DFT results

Within r²SCAN, Y3Ga5Al6 (Pmmn) is found to have an electron occupation of the 4d subshell per yttrium atom of 2.3, an yttrium 4d band centre (filled states only, Fermi level at zero) of -2.64 eV, an electron occupation of the 4s subshell per gallium atom of 1.1, a gallium 4s band centre (filled states only, Fermi level at zero) of -7.04 eV, an electron occupation of the 4p subshell per gallium atom of 2.3 and a gallium 4p band centre (filled states only, Fermi level at zero) of -3.69 eV.
Within r²SCAN, CoFe (Cmmm, orthorhombic) is found to have an electron occupation of the 3d subshell per iron atom of 6.7, an iron 3d band centre (filled states only, Fermi level at zero) of -3.12 eV, an electron occupation of the 3d subshell per cobalt atom of 7.7 and a cobalt 3d band centre (filled states only, Fermi level at zero) of -3.09 eV.
Ca$_2$P$_4$Ru (P2$_1$/c, monoclinic) was studied in r²SCAN, where its electron occupation of the 4d subshell per ruthenium atom equals 7.4, its mean energy of the filled ruthenium 4d states measured from the valence band edge equals -2.27 eV, its electron occupation of the 3p subshell per phosphorus atom equals 3.9 and its mean energy of the filled phosphorus 3p states measured from the valence band edge equals -3.28 eV.
BiCaPd (F-43m, cubic) was studied in r2SCAN+rVV10, where its electron occupation of the 4d subshell per palladium atom equals 9.5, its palladium 4d band centre (filled states only, Fermi level at zero) equals -2.68 eV, its electron occupation of the 6s subshell per bismuth atom equals 1.8, its bismuth 6s band centre (filled states only, Fermi level at zero) equals -10.70 eV, its electron occupation of the 6p subshell per bismuth atom equals 4.0 and its bismuth 6p band centre (filled states only, Fermi level at zero) equals -2.17 eV.
Within r²SCAN, skutterudite cobalt triphosphide is found to have an electron occupation of the 3d subshell per cobalt atom of 7.9, a cobalt 3d band centre (filled states only, Fermi level at zero) of -3.25 eV, an electron occupation of the 3p subshell per phosphorus atom of 3.4 and a phosphorus 3p band centre (filled states only, Fermi level at zero) of -5.17 eV.
Nb6MoRh (I4/mmm) was studied in r²SCAN, where its electron occupation of the 4d subshell per niobium atom equals 4.2, its niobium 4d band centre (filled states only, Fermi level at zero) equals -2.09 eV, its electron occupation of the 4d subshell per molybdenum atom equals 5.3, its molybdenum 4d band centre (filled states only, Fermi level at zero) equals -2.12 eV, its electron occupation of the 4d subshell per rhodium atom equals 8.1 and its rhodium 4d band centre (filled states only, Fermi level at zero) equals -3.44 eV.
PdSbSn (F-43m, cubic) was studied in r²SCAN, where its electron occupation of the 5s subshell per antimony atom equals 1.7, its antimony 5s band centre (filled states only, Fermi level at zero) equals -9.36 eV, its electron occupation of the 5p subshell per antimony atom equals 3.2 and its antimony 5p band centre (filled states only, Fermi level at zero) equals -3.56 eV.
Na$_2$HPO$_4$·H$_2$O (P-1, triclinic) was studied in r²SCAN, where its electron occupation of the 1s subshell per hydrogen atom equals 0.4, its mean energy of the filled hydrogen 1s states measured from the valence band edge equals -6.68 eV, its electron occupation of the 3p subshell per phosphorus atom equals 1.1, its mean energy of the filled phosphorus 3p states measured from the valence band edge equals -4.53 eV, its electron occupation of the 2p subshell per oxygen atom equals 5.1 and its mean energy of the filled oxygen 2p states measured from the valence band edge equals -2.51 eV.